MoNi5 in F-43m, Mo-site W (W_Mo), site fraction 1/4 by r2SCAN => ΔE_sub -0.10 eV
VPt4 in C2/m, vanadium-site W (W_V), site fraction 1/6 by SG4 (remark: doubtful: it includes the strain energy of another functional's geometry) => ΔE_sub 0.49 eV
Ca2AgGaN in P2_1/m by BEEF-vdW (remark: doubtful: it includes the strain energy of another functional's geometry) => heat of formation -0.54 eV atom⁻¹
ordered In0.75Ga0.25N in R-3m, (11-20) face, slab thickness = 4.8 Å by vdW-DF2 => computed Eg 0.00 eV
SrAg2Al2 in Cmme, Al-site Ge (Ge_Al) (4-fold site), site fraction 1/12 by PBEsol => ΔE_sub -0.03 eV
Hf3Zr3S2Se10 in Cm by HSE06+D3 => mean nearest-neighbour (NN) distance of zirconium for a coordination number of 6 2.660 Å, mean nearest-neighbour (NN) distance of hafnium for a coordination number of 6 2.640 Å
CdCl2 in Fdd2 by HSE06 (remark: doubtful: it relaxed to a cell whose proportions differ from the given one's by over 8%) => computed Eg 4.88 eV [experimental value: CdCl2 (phase not stated): band gap = 6.7 eV (35 K, approximate, onset of interband transition above exciton peak, reflectance)]
Ca4Al2N, thin film exposing the (110) face, around 8 Å in thickness, indices relative to the ordered structure's axes, outermost Ca exchanged for Ba by MGGAC => computed Eg 0.00 eV
Y3RhSi3 in P-1, Rh-site Pt (Pt_Rh), site fraction 1/4 by optB88-vdW (remark: doubtful: it includes the strain energy of another functional's geometry) => ΔE_sub -0.33 eV
magnesium germanium phosphide (MgGeP2) in I-42d, Mg-site W (W_Mg), with 12.5% tungsten by r2SCAN+SOC => computed largest gap near EF 0.504 eV, computed energy gap between occupied and unoccupied states 0.382 eV [experimental value: undoped MgGeP2 (sphalerite, F-43m): band gap = 2.0 eV]
La2Pt4AlSi3 in C222, Si-site Pb (Pb_Si) (4-fold site), site fraction 1/9 by HSE06 => density of states N(E) averaged over approximately EF ± 0.4 eV 0.397 states/eV per atom
RuCoNi2Al4 in P4/mmm, neutral antisite Al on the Co sublattice (Al_Co), 32-atom simulation cell by r2SCAN => average nearest-neighbor outward relaxation at the defect site 0.086 Å, largest displacement magnitude among host-lattice atoms 0.087 Å
scandium monogermanide (ScGe) in Pnma by HSE06 => density of states N(E) averaged over approximately EF ± 0.4 eV 0.365 states/eV per atom
BaIrAs2 in Cmcm, (0 0 1) face, slab thickness = 9.0 Å by SOGGA => density of states N(E) averaged over approximately EF ± 0.2 eV 0.601 states/eV per atom
TaPd5Zn4 in P4/mmm, (1 1 0) face, slab thickness = 8.0 Å by PBEsol => density of states N(E) averaged over approximately EF ± 0.2 eV 0.519 states/eV per atom
CaCuF5 in C2/c, Y substituting for Ca, 1 in 4 by MACE-MPA-0+D3(BJ) (machine-learned potential) (remark: not the ground state) => ΔE_sub -3.71 eV
Y4Ni2Si3Ge in Cm by WC => total magnetic moment per atom 0.00 μ_B/atom
LuCoH3 in Cmcm by MACE-MPA-0 (machine-learned potential) => volume 8.5 A^3/atom
Ca2Cu3AlGe4 in P-4m2 by r2SCAN => density of states N(E) averaged over approximately EF ± 0.4 eV 0.254 states/eV per atom
CoPt2Ni in R-3m by r2SCAN => total magnetic moment per atom 0.84 μ_B/atom
ruthenium(III) iodide (RuI3) in P6_3/mcm, Ru-site Mn (Mn_Ru), site fraction 1/6 by r2SCAN+rVV10 => max. atomic spin moment ms 4.242 Bohr magnetons
NaCl-type scandium monoselenide, Sc-site Pd (Pd_Sc), site fraction 1/16 by PBEsol (remark: doubtful) => ΔE_sub 1.48 eV
Nb2Zr2B3 in C2/m by r2SCAN => Debye temperature (elastic) 542.0 K
Ag5Au3O8 in P-1 by MACE-MPA-0 (machine-learned potential) => heat of formation -0.17 eV atom⁻¹
ZrNi2P2 in I4/mmm by N12 => density of states N(E) averaged over approximately EF ± 0.4 eV 0.358 states/eV per atom
D019 Ti3Sn, (10-10) face, slab thickness = 5.1 Å by PET-OMat-S (machine-learned potential) => E_surf 1.35 J/m^2
PbMgAsO4F in C2/c by PBEsol => computed Eg 3.24 eV
2H-CuAlO2 in P63/mmc, Pd substituting for Al, 1 in 8 by PBEsol+SOC (remark: doubtful: the moment doesn't fit the electron count, so bands are partly filled on this k-mesh) => net spin magnetic moment per cell 0.626 Bohr magnetons, max. atomic spin moment ms 0.338 Bohr magnetons, magnitude of the largest atomic orbital magnetic moment 0.036 Bohr magnetons
Y4CSeS2 in P2/m by r2SCAN+SOC => density of states N(E) averaged over approximately EF ± 0.4 eV 0.274 states/eV per atom
Ti3Zn2O in P4_132, Zn-site Al (Al_Zn), site fraction 1/8 by PBEsol => density of states N(E) averaged over approximately EF ± 0.4 eV 0.787 states/eV per atom
Zr4NiGa in I422, (1 0 0) face, slab thickness = 13.3 Å by r2SCAN => density of states N(E) averaged over approximately EF ± 0.2 eV 1.152 states/eV per atom
ordered Ga0.75Al0.25Se in P3m1 by rVV10 => computed largest gap near EF 0.585 eV, computed energy gap between occupied and unoccupied states 0.585 eV